compound, space group, system, method, remark, result
Zn4SSeTe2, No. 8, -3% strain applied along the [010] axis, DFT-LDA, -, atomic volume 23.4 A^3/atom
CuY4La, No. 123, -, HSE06 hybrid DFT, without LO-TO splitting, ω_max(Γ) 136 1/cm